{"formula": "SiHOC(CH3)(CHC(CH3)(O))* → SiOC(CH3)(CHC(CH3)(O))* + H* on the Ru/Si-terminated (110) surface of CsCl-type RuSi", "xc": "rev-vdW-DF2", "remark": "not checked against measurements", "ΔE_rxn (species adsorbed separately) [eV]": 0.38}
{"formula": "intergranular diffusion of Ni along the Σ5 (310)[001] symmetrical tilt boundary in fcc Al", "xc": "RPBE", "remark": "the same calculation in r2SCAN missed its lab check", "energy of substitutional Ni relative to the lowest-energy Ni configuration there [eV]": 0.37, "E(Ni_Al + V_Al pair) − E(most stable Ni state there) [eV]": 0.63, "ΔE_int for Ni (interstitial or interstitialcy, relative to the most stable Ni state there) [eV]": 0.00}
{"formula": "MoO2Cl2 on Mo(110) with 14.3 preadsorbed Zn atoms per nm²", "case": "slab area 1.12 × 10⁻¹⁴ cm² per cell", "xc": "rev-vdW-DF2", "remark": "this method missed its lab check on clean surfaces", "adsorbate binding energy (negative = attractive) [eV]": -1.26}
{"formula": "amorphous In-Ga-Zn-O (In:Ga:Zn = 2:2:1)", "case": "O atom (bonded to 2 In, 1 Ga and 1 Zn; 3.96 Å from the defect) at interstitial H (charge -1; as H on metal; nearest metals In at 1.7 Å, Ga at 2.5 Å, Ga at 2.6 Å, Zn at 3.2 Å and Ga at 3.3 Å)", "xc": "LAK on r²SCAN geometries", "remark": "such values missed their lab check; a learned potential made the glass; usually not the lowest form at this charge; includes a lasting rearrangement of the glass", "¹⁷O quadrupolar coupling constant C_Q [MHz]": -2.59}
{"formula": "NH2⁺ + H dissociation pathway of isolated NH3⁺", "xc": "ωB97M-V//ωB97X-D3(BJ)", "remark": "not checked against measurements", "ΔE of dissociation at 0 K [eV]": 5.53}
{"formula": "OH adlayer on the Rh(211) surface", "case": "slab area 1.07 × 10⁻¹⁴ cm² per cell", "xc": "optB88-vdW//rev-vdW-DF2", "remark": "the surface itself rearranges; at best metastable in rev-vdW-DF2", "average formation energy per adsorbed species at 17.8 per square nanometre, relative to H2O and H2 in the gas phase [eV]": 0.12}
{"formula": "baddeleyite-type hafnium oxide", "case": "Co_i defect, charge 0, spin 1/2, about C1 symmetry, nucleus: O with 1 Co at 2.01 Å and 3 Hf at 2.12 to 2.16 Å, 2.01 Å from the atom with the most spin", "xc": "DD-PBE0 on HSE06 geometries", "isotropic hyperfine interaction with the oxygen-17 nucleus [MHz]": -14.3, "anisotropic ¹⁷O hyperfine coupling constant b (A∥ = a + 2b) [MHz]": -4.28, "¹⁷O NQCC [MHz]": -1.77, "spin density integrated over the atom's Voronoi cell [electrons]": 0.014}
{"formula": "diamond-cubic germanium", "sg": "Fd-3m", "case": "Bi_Ge defect, each chemical potential set to the energy per atom of the pure element", "xc": "r²SCAN with HSE06 band edges", "remark": "an unsure finite-size correction; not checked against measurements", "defect formation energy with E_F halfway between the VBM and CBM [eV]": 1.27, "energetically most favorable charge state, Fermi level halfway between VBM and CBM [e]": 1}
{"formula": "gas-phase dissociative ionization e⁻ + Mg(NH2)(OiPr) → Mg(OiPr) + NH2⁺ + 2 e⁻", "xc": "ωB97M-V//ωB97X-D3(BJ)", "remark": "not checked against measurements", "thermodynamic threshold energy at 0 K [eV]": 14.73}
{"formula": "adsorbate-free Ru(0001)", "case": "C atom (bonded to 3 H and C) of intact adsorbed RuCpEt(CO)2, adsorption density 0.99 nm⁻²", "xc": "RPBE ΔSCF on r²SCAN+rVV10 geometries", "remark": "not checked against measurements; at best metastable, as a reacted form is lower; the hole is probably overscreened in this small cell; a charge-transfer final state, so the main line may lie higher", "core-level C 1s binding-energy shift (relative to C bonded to 3 H and C in gaseous RuCpEt(CO)2, after adding the adsorbate-free surface's work function) [eV]": -0.61}
{"formula": "dipolar dissociation (DD) channel e⁻ + GeHBr2 → Br⁻ + [GeHBr]⁺ + e⁻ (gas phase)", "xc": "B2GP-PLYP-D3(BJ)//ωB97X-D3(BJ)", "remark": "not checked against measurements", "thermodynamic threshold energy at 0 K [eV]": 7.94}
{"formula": "the reaction CH3CH(CH)NCH* → CH3CHCH* + HCN* on Al/Co-terminated CoAl(110)", "xc": "RPBE//rev-vdW-DF2", "activation energy from the adsorbed reactant [eV]": 0.55}